Computed values

InGa3Al2N6 (C2), (100) face, 9.6-Å-thick slab | HISS+SOC | CBM depth below vacuum 3.46 eV
MgCdSSe (Pmn2_1), (100) face, 8.3-Å-thick slab | r2SCAN | CBM depth below vacuum 3.63 eV
K2HgGeSe4 (I-42m), (100) surface, 11.9 Å film | BLYP | CBM depth below vacuum 3.21 eV
In2STe2 (Imm2), (100) surface, 8.7 Å film | r2SCAN+D4 | CBM depth below vacuum 3.95 eV
BaSrZnP2 (Cmc2_1), (010) face, 8.3-Å-thick slab | r2SCAN | CBM depth below vacuum 1.27 eV
YbH2O2Cl (P2_1/m), (010) face, 5.3-Å-thick slab | SOGGA (remark: 4f levels left out) | CBM depth below vacuum 2.83 eV
Mg2HgZnS4 (I-42m), (100) face, 11.3-Å-thick slab | HISS+SOC | CBM depth below vacuum 3.47 eV
Sn2GeSi2 (C2/m), (001) face, d_slab = 11.5 Å, hydrogen termination | HSE06 | CBM depth below vacuum 3.73 eV
Ba4SbBr5 (C2/m), (110) face, 9.5-Å-thick slab | PBEsol | CBM depth below vacuum 2.47 eV
Cd3ZnS3Te (R3m), (11-20) face, 4.1-Å-thick slab | HSE06 | CBM depth below vacuum 4.14 eV
ScInS3, La substitutional on Sc in a sheet, on 1 of 4 sublattice sites | SCAN (remark: doubtful) | CBM depth below vacuum 4.38 eV
CsBr2 (I4/mmm), (110) face, 13.8-Å-thick slab | PBEsol | CBM depth below vacuum 3.56 eV
Li4SSe (P4/mmm), (101) face, 13.4-Å-thick slab | PBEsol | CBM depth below vacuum 1.42 eV
RhTeCl (C2/m), sheet, 3 monolayers | LDA | CBM depth below vacuum 4.71 eV
vacancy-ordered double perovskite Rb2ZrCl6, (111) face, 17.5-Å-thick slab | PBEsol | CBM depth below vacuum 3.30 eV
Rb2HfF6 (P-3m1), (11-20) face, 6.1-Å-thick slab | r2SCAN | CBM depth below vacuum 1.20 eV
Sr2V2O7 (C2/m), (110) surface, 11.8 Å film | LDA+U | CBM depth below vacuum 2.50 eV
HfZr2Se2Te4 (Cm), sheet, 1 layer | HSE03 | CBM depth below vacuum 4.84 eV
BaCaSn, (001) film, approximately 10 Å thick | HSE06 | CBM depth below vacuum 1.92 eV
Cd5SSe2Te2 (Cm), (010) face, 4.4-Å-thick slab | mBEEF | CBM depth below vacuum 3.67 eV
alpha-ZrNCl, sheet, 2 monolayers | LDA | CBM depth below vacuum 4.95 eV
RbFeO6I (P312), (11-20) face, 10.1-Å-thick slab | PBEsol | CBM depth below vacuum 6.03 eV
CsAuF6 (R-3m), (11-20) face, 12.1-Å-thick slab | HSE12 | CBM depth below vacuum 5.79 eV
Mg2PbS3 (P-3m1), (11-20) surface, 9.5 Å film | HISS | CBM depth below vacuum 3.35 eV